Simulation summary

| crystal | symmetry | system | theory | remark | surface energy [J/m2] |
|---|---|---|---|---|---|
| AlNaSi | P4/nmm | (100)-oriented surface, t_film = 12.3 Å | WC | - | 0.7 |
| Cu7Ni3 | C2/m | (010)-oriented surface, t_film = 5.3 Å | EAM (force field) | - | 2.4 |
| Al2Co3W | P4/mmm | (110)-oriented surface, t_film = 7.7 Å | DFT (r2SCAN) | - | 2.8 |
| Fe4Co4Ni5 | I4/m | (100) surface, 4.5 Å film | DFT (r2SCAN) | - | 2.6 |
| SnZnYb | P6_3mc | (10-10)-oriented surface, t_film = 8.0 Å | r2SCAN+SOC | doubtful: it includes the strain energy of another functional's geometry | 1.2 |
| GaSb | I-4m2 | (100) surface, 13.6 Å film | DFT (r2SCAN) | - | 0.4 |
| CoNi2Zn | R-3m | (11-20) surface, 5.0 Å film | DFT (r2SCAN) | - | 2.0 |
| Cu7Ag3 | Pmmm | (110)-oriented surface, t_film = 8.1 Å | PET-OMAD-S (machine-learned potential) | doubtful: the cells may differ in a second way, such as a distortion that only some of them made, so their differences needn't come from the stated change | 1.5 |
| scheelite-type RbO4I | - | (001)-oriented surface, t_film = 12.9 Å | BLYP | doubtful: it includes the strain energy of another functional's geometry | 0.1 |
| YbRu2Ge2 | I4/mmm | (100) surface, 6.3 Å film | r2SCAN+SOC | doubtful: it includes the strain energy of another functional's geometry | 1.9 |
| Ag2SrS2 | P-3m1 | (0001)-oriented surface, t_film = 13.8 Å | DFT (r2SCAN) | - | 0.4 |
| NbZrHf2N3 | R3m | (11-20)-oriented surface, t_film = 4.8 Å | DFT-LDA | doubtful: it includes the strain energy of another functional's geometry | 2.7 |
| BaAuGa | P213 | (001) surface, 13.8 Å film | r2SCAN+SOC | doubtful: it includes the strain energy of another functional's geometry | 0.8 |
| TlKO | C2/m | (010)-oriented surface, t_film = 3.6 Å | DFT (r2SCAN) | - | 0.3 |
| orthorhombic perovskite SnSrO3 | Pnma | (001)-oriented surface, t_film = 8.6 Å | MACE-MPA-0 (machine-learned potential) | - | 1.1 |
| HgLi2SiSe4 | I-42m | (100)-oriented surface, t_film = 11.4 Å | SevenNet-0 (machine-learned potential) | - | 0.3 |
| Pt4GaSn | P4/mmm | (101) surface, 13.7 Å film | DFT (r2SCAN) | - | 1.3 |
| Rb2AgBiCl6 | I4/m | (100) surface, 11.0 Å film | SG4 | doubtful: it includes the strain energy of another functional's geometry | 0.2 |
| La3Ga3Ge | Imm2 | (010) surface, 4.4 Å film | DFT (r2SCAN) | - | 1.2 |
| Pt2Ca2Ge | Fdd2 | (100)-oriented surface, t_film = 9.7 Å | DFT (r2SCAN) | - | 1.2 |
| VTi2Ge6 | C222 | (001)-oriented surface, t_film = 20.0 Å | DFT (r2SCAN) | - | 1.6 |
| V3C | Pmmn | (100)-oriented surface, t_film = 6.2 Å | PET-OMat-S (machine-learned potential) | - | 2.4 |
| Sn2NiAuPd | P3m1 | (11-20)-oriented surface, t_film = 4.4 Å | DFT-LDA | doubtful: it includes the strain energy of another functional's geometry | 1.2 |
| AlCu3Co | I4mm | (110)-oriented surface, t_film = 3.8 Å | SevenNet-0 (machine-learned potential) | - | 1.6 |